Computed values

Cu3RuO6 (space group R-3) was studied in r²SCAN, with independent particles, where its film extinction coefficient at 248 nm equals 1.33 and its Re(ñ) of the film at 248 nm equals 1.70.
Within r²SCAN with the gap of HSE06, with independent particles, AgCuNiSnO4 (space group P2/m) is found to have a film extinction coefficient at 248 nm of 1.26 and a Re(ñ) of the film at 248 nm of 2.72.